r²SCAN+U predicts that V4MnO5 (#166) has a V/N of 10.2 Å³ per atom.